First-principles data

When K2NaMnF6 (I4/mmm) is calculated with r2SCAN+U, the K0 is 50 GPa.